According to BEEF-vdW, K6B2As3P in P1 has an enthalpy of formation of -0.40 eV atom⁻¹. At the GGA-PBEsol level, CdZn3S4 in P-4m2 (remark: without LO-TO splitting) shows a highest-frequency Γ mode without LO–TO splitting of 324 1/cm. At the r²SCAN level, LaCoPoO6 in P312 (+3% biaxial strain in the (0001) plane) shows a volume per atom of 14.0 Å³/atom. According to r²SCAN, In5N3P2 in R3m has a volume per atom of 19.3 Å³/atom. According to HSE, Pt2SeS in Fmmm has an alloy formation enthalpy from the P42/mmc parent compounds PtS and PtSe of 24.23 meV/atom. According to SG4, α-W2C in P-3m1 has a DOS within ~0.2 eV of E_F of 0.474 states/eV per atom, an average v_F of 6.866 10⁵ m/s, a direction-averaged ω_p of 7.138 eV, an in-plane Drude plasma frequency of 6.543 eV, a c-axis Drude plasma frequency of 8.199 eV and a ρ_0λ averaged over transport directions of 7.220 10⁻¹⁶ Ω m². At the HSE level, Sc2In3Ga3N8 in P3m1 shows an enthalpy of formation of -0.57 eV atom⁻¹. At the HSE level, Ni6In2N in Fm-3m (remark: doubtful: the average over energy may be far from the value at the Fermi level itself, and can even change the other way) shows a DOS within ~0.2 eV of E_F of 0.241 states/eV per atom.